First-principles data

With GGA-PBEsol, we obtain for the (100) surface of HfZrCN [I-4m2] (11.5 Å film) (remark: doubtful) a density of states within about 0.2 eV of the Fermi energy of 0.213 states/eV per atom.